Simulation summary

formula, space group, case, functional, remark, result
interstitial Si near the interface of HfO2/SiO2 on Si(001), -, "2.5 Å into the amorphous HfO2 from interface 2, the first interface of SiO2 with HfO2, bonded to 1 Hf + 3 O at charge +2, bonded to 1 Hf + 3 O at charge 0", TASK, one site in one model; a metastable level in HSE06; not converged with the cell's size; the same calculation in HSE06 missed its lab check, transition level above valence band of Si (+1/0) 0.70 eV
HfO2, Pca21, "Y on Hf's site, charge +1, spin 1, about C1 symmetry, nucleus: O with 2 Hf at 2.02 to 2.12 Å and 1 Y at 2.41 Å, 2.33 Å from the atom with the most spin", PBEsol on HSE06 geometries, "a lower, rearranged state exists; the defect's images may have set the spin's place; the electron may be partly the host's own", isotropic ¹⁷O hyperfine coupling a -12.3 MHz; axial ¹⁷O hyperfine coupling b (A∥ = a + 2b) -25.7 MHz; quadrupole coupling eQVzz/h of ¹⁷O -5.08 MHz; net spin on the atom (in its Voronoi cell) 0.346 electrons
orthorhombic (Pca2_1) Hf0.5Zr0.5O2(001) ferroelectric capacitor with Mo(110) electrodes at zero bias, -, "8 cation planes thick, ordered alloy, bcc Mo strained to fit the film, abrupt single-domain model, polarization counted from cubic fluorite, with Zr in place of all the outermost cations at its top interface", PBEsol with a finer k-mesh on r2SCAN+rVV10 geometries, not checked against measurements, energy difference between the polarities (polarized up minus down) -0.02 J/m²
"In-Ga-Zn oxide (amorphous, 1:3:6 metal atomic ratio)", -, "O atom (neighbours Ga at 1.80 Å (which has 4 O), Zn at 1.91 Å (4 O), Zn at 1.92 Å (4 O)), defect-free, melt-quenched sample 6, broadened by 1 eV, energy scale aligned to the experimental peak of ZnO", r2SCAN with a full core hole, such values missed their lab check; a learned potential made the glass, onset of the O K-edge absorption (where the cross-section reaches 0.25 Mb) 532.37 eV; centroid of the O K-edge absorption (over 528 to 548 eV) 538.76 eV; peak energy of the O K-edge absorption (1st of 4 peaks) 534.2 eV; peak energy of the O K-edge absorption (2nd of 4 peaks) 536.5 eV; peak energy of the O K-edge absorption (3rd of 4 peaks) 540.0 eV; peak energy of the O K-edge absorption (4th of 4 peaks) 547.1 eV
beta-trisilicon tetranitride, -, "vacancy–titanium defect pair (V_{N}–Ti_{Si}), 3-fold Si-coordinated N site, mean distance 1.73 Å, total magnetic moment 0 μB for q = +3 and 1 μB for q = +2, metastable configuration for q = +2", HISS, it has rearranged away from the named sites; one charge is never the lowest (negative U); such values missed their lab check, emission width at 0 K (electron capture at charge +3) 0.58 eV
zinc blende indium monophosphide, -, "diffusion of interstitial titanium, path: the lowest for long-range travel, charge +4", DFT-r2SCAN, this method missed its lab check, migration barrier at a hydrostatic volume change of -1.5% 2.230 eV; migration barrier at a hydrostatic volume change of +1.5% 2.183 eV; migration barrier at -2% biaxial strain in the (001) plane in the most favourable orientation 2.208 eV; migration barrier at +2% biaxial strain in the (001) plane in the most favourable orientation 2.151 eV; migration barrier at -1% strain under uniaxial stress along [110] in the most favourable orientation 2.201 eV; migration barrier at +1% strain under uniaxial stress along [110] in the most favourable orientation 2.191 eV
dissociation of adsorbed MoO2Cl2 into adsorbed MoO2Cl and Cl on Cl-precovered Mo(321) (7.2 Cl atoms per nm²), -, periodic surface cell of 1.11 square nanometres, RPBE//rev-vdW-DF2, "the layer rearranges into a higher form than its reference, and a lower one may exist; the saddle is mainly another motion than the bond's breaking", activation barrier from the adsorbed reactant 0.42 eV; energy of the transition state relative to the gas-phase reactant 0.02 eV
"Si(111), with one OH on each top Si atom", -, "ordered monolayer of the silanetriol C8H20O3Si (O-H* + R-Si(OH)3 → O-Si(OH)2R* + H2O, R = octyl), 3.91 molecules per nm², 2 per cell", BEEF-vdW on rev-vdW-DF2 geometries, this kind of calculation missed its lab check; such changes were mostly too negative; the silanes aren't cross-linked, "change in work function on coating (the step in the vacuum level, with no band bending) 0.52 eV"
adsorbed Si3H8 reacting with adsorbed I to give adsorbed SiH3SiH2SiH2 plus adsorbed HI on the Si-terminated (10-12) surface of TaSi2 precovered with 6.5 I per nm², -, periodic surface cell of 1.53 square nanometres, harmonic transition-state theory on r2SCAN+rVV10//rev-vdW-DF2, "the same calculation in rev-vdW-DF2 missed its lab check on clean surfaces' barriers; the surface itself rearranges; an adsorbed state may be short-lived; it may split as it lands; the barrier may be too high, as the path starts above the reactants' lowest state; the layer rearranges into a higher form than its reference, and a lower one may exist; the search may have missed a lower arrangement of the layer; a lower path, on which other bonds change too, may exist", "log10 of the forward rate constant in s⁻¹ (200 °C, per site at unit coverages) -12.5; log10 of the forward rate constant in s⁻¹ (300 °C, per site at unit coverages) -8.4; log10 of the forward rate constant in s⁻¹ (400 °C, per site at unit coverages) -5.5"
otherwise clean GaAs(110), -, "reaction AsH2C(CH3)3(g) + CH3* → AsHC(CH3)3* + CH4(g) (exchange with a surface group; the molecule's H atom bonds to the surface group's C atom, and the rest of the molecule stays on the surface) at a surface Ga atom, a neighbouring As bears H, 1.35 nm² cell", r2SCAN+rVV10, -, Bader charge of the reacting C atom at the transition state -0.45 e; Bader charge of the reacting As atom at the transition state 0.29 e; Bader charge of the reacting H atom at the transition state 0.18 e
reaction Cu(hfac)(vtms)* → Cu(CF3C(O)CC(CF3)O)(vtms)* + H* on Al/Cu-terminated η2-CuAl(001) (axes b < c < a), -, "hfac: hexafluoroacetylacetonate, vtms: vinyltrimethylsilane, SiC5H12", rev-vdW-DF2, "this method missed its lab check; the barrier may be too low, as DFT didn't follow the whole path; a much lower path may exist; it probably has a faster way to split", activation barrier from the adsorbed reactant 1.91 eV; energy of the transition state relative to the gas-phase reactant -1.77 eV
(110) surface of rock salt (Fm-3m) GaN, -, "Δμ(H2O) of -1.0 eV w.r.t. an isolated water molecule at 0 K, minimum-energy termination located", r2SCAN+rVV10, this method missed its lab check, surface energy -0.77 J/m²
fluorite calcium difluoride, -, "zinc interstitial, most stable configuration on the diffusion path", DFT-HSE06, a rival form or path lies close; not checked against measurements, "relaxation volume (charge +2, Fermi level at the valence band top) 18.4 Å³; relaxation volume (charge +2, Fermi level at the conduction band bottom) 42.8 Å³"
SiCl4* → SiCl3* + Cl* over Si-terminated Mo3Si(110) in the presence of 3.7 PF3 per nm², -, periodic surface cell of 1.35 square nanometres, harmonic transition-state theory on r2SCAN+rVV10//rev-vdW-DF2, "the same calculation in rev-vdW-DF2 missed its lab check on clean surfaces' barriers; a lower path may have been missed; DFT didn't follow the whole path; may be too fast, as any rise to the separated fragments isn't counted", "log10 of the forward rate constant in s⁻¹ (200 °C) 2.4; log10 of the forward rate constant in s⁻¹ (300 °C) 4.0; log10 of the forward rate constant in s⁻¹ (400 °C) 5.2; log10 of the reaction probability per collision from the gas (300 °C, if the layer doesn't block it) -7.1"
vitreous GeSe, -, "reaction Ge-Ge + HCl → Ge-Cl + H-Ge of one molecule with one Ge-Ge bond, one 2.58 Å Ge–Ge bond picked for a low transition state, attacked Ge bonded to 3 Se and 1 Ge, leaving Ge bonded to 1 Se and 2 Ge at 93° and 97° to the bond", r2SCAN+rVV10, "barely checked against measurements; a learned potential made the glass; probably about 0.2 eV too low, to judge by coupled cluster on molecules; the attacked bond doesn't fully break", transition-state energy (relative to the free gas and the empty glass) 0.84 eV; activation barrier (from the molecule's lowest state beside the bond) 0.51 eV
ordered Ga0.75Al0.25P, P-43m, "vanadium-on-aluminum substitution, ordered alloy", DFT-HSE06, -, "distance from the V atom to its nearest neighbour, P (charge -1) 2.40 Å; displacement of the V atom from the lattice site (charge -1) 0.14 Å"
V2N, P-31m, "Ca on V's site, rich limits set by the pure elements or spontaneous vacancies, ignoring other compounds", PBEsol on r2SCAN geometries, not checked against measurements, "solution energy (V-rich, Ca from bulk Ca) 3.12 eV; solution energy (N-rich, Ca from bulk Ca) 1.44 eV"
free-standing (10-11) film of 6 cation layers cut from hexagonal (P-3m1) La2O3, -, "indexed with a = 3.9 Å, b = 3.9 Å, c = 6.1 Å, (2×1) slab, each surface with 3 adsorbed H2O per 55 Å²", PBEsol on r2SCAN+rVV10 geometries, the same calculation in r2SCAN+rVV10 missed its lab check, "surface energy (mean of both faces, relative to the crystal and free H2O at 0 K) -0.3 J/m²; energy change from the bare film (per H2O taken up, negative if favorable) -1.756 eV"
"I/D0_23-ZrAl3(110) (Al-terminated), with I as atoms", -, periodic surface cell of 1.47 square nanometres, rev-vdW-DF2, -, work function (0.7 per nm²) 4.31 eV; mean Bader charge per adsorbate (0.7 per nm²) -0.73 e; work function (2.0 per nm²) 4.49 eV; mean Bader charge per adsorbate (2.0 per nm²) -0.72 e; work function (2.7 per nm²) 4.42 eV; mean Bader charge per adsorbate (2.7 per nm²) -0.71 e
β-Ga2O3, C2/m, "Be on Ga's site next to a vacancy of O, charge 0, spin 1/2, on the Ga site with 4 O at a mean 1.84 Å and the O site with 3 Ga at a mean 1.91 Å, about Cs symmetry, nucleus: Be with 3 O at 1.56 to 1.59 Å, part of the defect, 3.9 Å from the atom with the most spin", DD-PBE0 on HSE06 geometries, this charge is never the stable one, isotropic ⁹Be hyperfine coupling a -0.08 MHz; axial ⁹Be hyperfine coupling b (A∥ = a + 2b) -0.31 MHz; quadrupole coupling eQVzz/h of ⁹Be 2.10 MHz; net spin on the atom (in its Voronoi cell) 0.036 electrons
Nb (columbium), Im-3m, pure shear stress on the (112) plane in the [11-1] direction, DFT-r2SCAN, the structure may change to another form before the highest stress, strain energy (at 28% shear strain) 160.1 meV/atom
TiB2 (titanium diboride), P6/mmm, diffusion of interstitial rhodium, RPBE on r2SCAN geometries, not checked against measurements, "migration barrier (within the (001) plane) 0.79 eV; migration barrier (in all three dimensions) 2.20 eV; energy of the true interstitial above the lowest form, where it takes a host atom's site 0.47 eV; migration barrier as a true interstitial, never resting on a host atom's site 0.32 eV"
thermal ALD cycle WCl5 / purge / Zn(C2H5)2 / purge for W on W(110), -, "doses: 10 Pa for 2 s then 100 Pa for 10 s, with 5 s purges", a mean-field microkinetic model on RPBE//rev-vdW-DF2 (worse than guessing on published processes), "this model missed its lab check; no growth of W, with solid C favoured; that may be false, as this functional puts deposition too far uphill", net W growth per cycle (300 °C) 0.00 atoms/nm²; net W growth per cycle (400 °C) 0.00 atoms/nm²
diamond-cubic Ge, Fd-3m, "S on Ge's site next to Si on Ge's site, at the measured lattice, charge +1, spin 1/2, about Cs symmetry, nucleus: Ge with 4 Ge at 2.44 to 2.45 Å, 6.09 Å from the atom with the most spin, mean of 2 alike", DD-PBE0 on HSE06 geometries, -, net spin on the atom (in its Voronoi cell) 0.022 electrons